Computed values

At the PBEsol ΔSCF on r²SCAN+rVV10 geometries level, a surface Rh atom (bonded to 9 Rh, and to C and S of the adsorbate; 0.2 Å above the adsorbate-free surface's top heavy atom) beside reacted thiophene (rearranged) on bare Rh(111) (coverage 1.01 per nm²) (remark: its lab check passed, but had no case like this; other products may be lower) shows a core-level Rh 3d5/2 binding energy (from the Fermi level, calibrated to one measured line) of 307.37 eV and a core-level Rh 3d5/2 binding-energy shift (relative to the substrate's own line) of 0.15 eV.